First-principles data

Calculations on the point defect H_{i} in cubic BN (net spin 1 μB at charge 0 and 0 μB at charge -1, in a metastable form at charge 0) with DFT-r2SCAN (remark: from an extrapolated curve; such barriers missed their lab check, and real ones can be far lower) yield a classical capture barrier from the configuration-coordinate curves (hole capture at charge -1) of 0.78 eV.

With HISS, we obtain for a vacancy of Si next to interstitial F in 4H-SiC (P63mc) (on the hexagonal site of Si, net spin 0 μB at charge +1 and 1 μB at charge 0) (remark: the same atoms are lower as another defect; the spin is unsure; such barriers missed their lab check, and real ones can be far lower) a classical capture barrier from the configuration-coordinate curves (hole capture at charge 0) of 0.00 eV and a Marcus capture barrier (hole capture at charge 0) of 0.01 eV.

With DD-r2SCAN, we obtain for the point defect Ta_{Cd} in cubic CdTe (net spin 0 μB at charge +3 and 1 μB at charge +2) (remark: from an extrapolated curve; such barriers missed their lab check, and real ones can be far lower) a classical capture barrier from the configuration-coordinate curves (electron capture at charge +3) of 1.10 eV.

Calculations on Mg_{Zn}–Zn_{Ga} in InGaZnO4 (P2/m, No. 10) (with its cations ordered, net spin 1 μB at charge 0 and 0 μB at charge -1) with HISS (remark: from an extrapolated curve; such barriers missed their lab check, and real ones can be far lower) yield a classical capture barrier from the configuration-coordinate curves (hole capture at charge -1) of 0.00 eV.

With HISS, we obtain for C_{Si}–F_{i} in c-Si (net spin 0 μB at charge +1 and 1 μB at charge 0) (remark: one charge is never the lowest (negative U); from an extrapolated curve; such barriers missed their lab check, and real ones can be far lower) a classical capture barrier from the configuration-coordinate curves (electron capture at charge +1) of 0.00 eV.

With DD-r2SCAN, we obtain for the point defect As_{Al} in alpha-Al2O3 (R-3c, No. 167) (net spin 1 μB at charge +1 and 0 μB at charge 0) (remark: one charge is never the lowest (negative U); from an extrapolated curve; such barriers missed their lab check, and real ones can be far lower) a classical capture barrier from the configuration-coordinate curves (electron capture at charge +1) of 1.94 eV.

Calculations on Ba on Hf's site next to a vacancy of O in monoclinic HfO2 (P21/c) (on the O site with 3 Hf neighbours at a mean 2.08 Å, net spin 0 μB at charge -2 and 1 μB at charge -3) with DFT-HSE06 (remark: such barriers missed their lab check, and real ones can be far lower) yield a classical capture barrier from the configuration-coordinate curves (electron capture at charge -2) of 0.15 eV.

Calculations on Se on O's site in bixbyite In2O3 (Ia-3) (net spin 1 μB at charge +1 and 0 μB at charge 0) with DFT-r2SCAN (remark: one charge is never the lowest (negative U); the host also self-traps holes; from an extrapolated curve; such barriers missed their lab check, and real ones can be far lower) yield a classical capture barrier from the configuration-coordinate curves (hole capture at charge 0) of 0.00 eV.

With DFT-HSE06, we obtain for a substitutional vanadium impurity at the aluminum site in wurtzite AlN (net spin 1 μB at charge +1 and 2 μB at charge 0) (remark: such barriers missed their lab check, and real ones can be far lower) a classical capture barrier from the configuration-coordinate curves (electron capture at charge +1) of 2.01 eV, a Marcus capture barrier (electron capture at charge +1) of 1.85 eV, a classical capture barrier from the configuration-coordinate curves (hole capture at charge 0) of 0.73 eV and a Marcus capture barrier (hole capture at charge 0) of 0.66 eV.

Calculations on Li_{Ga}–Zn_{Ga} in α-GaN (net spin 1 μB at charge 0 and 2 μB at charge -1, in a metastable form at charge -1) with DFT-HSE06 (remark: such barriers missed their lab check, and real ones can be far lower) yield a classical capture barrier from the configuration-coordinate curves (electron capture at charge 0) of 0.10 eV.

With DFT-HSE06, we obtain for V_{As}–H_{i} in zinc-blende GaAs (F-43m, No. 216) (net spin 1 μB at charge -1 and 0 μB at charge -2) (remark: one charge is never the lowest (negative U); the same atoms are lower as another defect; one vibration describes it poorly; from an extrapolated curve; such barriers missed their lab check, and real ones can be far lower) a classical capture barrier from the configuration-coordinate curves (hole capture at charge -2) of 1.50 eV.

Calculations on Os on In's site in zinc-blende InP (F-43m) (net spin 0 μB at charge +1 and 1 μB at charge 0) with DD-r2SCAN (remark: from an extrapolated curve; such barriers missed their lab check, and real ones can be far lower) yield a classical capture barrier from the configuration-coordinate curves (electron capture at charge +1) of 0.12 eV.

Calculations on the point defect C_{O} in monoclinic ZrO2 (on the O site with 3 Zr neighbours at a mean 2.09 Å, net spin 0 μB at charge +6 and 1 μB at charge +5) with DFT-r2SCAN (remark: it has rearranged away from the named sites; one charge is never the lowest (negative U); an unsure charge correction; the host also self-traps holes; such barriers missed their lab check, and real ones can be far lower) yield a classical capture barrier from the configuration-coordinate curves (hole capture at charge +5) of 0.01 eV.